[r2SCAN+rVV10] tetragonal Sc4CS3 (space group I4/mmm): volume = 16.5 Å³/atom
[MACE-MPA-0 (machine-learned potential)] Ni2Pd2Cu (space group Cmcm): volume = 13.0 Å³/atom
[PBEsol] BaCuCrTe3 (space group P21/m): volume = 27.0 Å³/atom
[PET-OMat-S (machine-learned potential)] monoclinic VScP2O8 (space group C2/m): volume = 11.7 Å³/atom
[MACE-MPA-0 (machine-learned potential)] orthorhombic Cd3Zn2Sc6Si (space group Amm2): volume = 20.3 Å³/atom
[PBEsol] orthorhombic Zn4HgSTe4 (space group Imm2): volume = 27.2 Å³/atom
[PET-OMat-S (machine-learned potential)] triclinic In4Ag4Te3Se5 (space group P1): volume = 31.2 Å³/atom
[PBEsol] Nb4Ag3AuIn4 (space group Imm2): volume = 18.4 Å³/atom
[HSE06] trigonal CaCsSbCl6 (space group P312): volume = 37.4 Å³/atom
[r2SCAN] hexagonal MoNb5C6 (space group P-62m): volume = 11.4 Å³/atom
[PET-OMat-S (machine-learned potential)] monoclinic Cu4Ni3 (space group C2/m): volume = 11.3 Å³/atom
[PBEsol] FeMn2CoNi8 (space group P-31m): volume = 10.6 Å³/atom
[EAM (force field)] orthorhombic Cu2PtCo2 (space group Immm): volume = 11.8 Å³/atom
[PBEsol] cubic AuW (space group Pm-3m): volume = 16.3 Å³/atom
[r2SCAN+SOC] orthorhombic Zn2RhTa (space group Cmm2): volume = 14.8 Å³/atom
[r2SCAN] monoclinic Ru2Co3Rh3 (space group P2/m): volume = 13.0 Å³/atom